holmium orthoaluminate perovskite
functional: G0W0 from r2SCAN
remark: 4f levels left out
energy difference between the lowest direct and fundamental quasiparticle gaps (G₀W₀, r²SCAN starting point): 0.04 eV